Task: estimate the SCAN+rVV10 result for a neutral oxygen monovacancy (site 5 of 5) in K2N2O5 (P1) (simulation box of 54 atoms).
Answer: net μ_spin per cell 2.002 μ_B and maximum site-projected spin moment 0.915 μ_B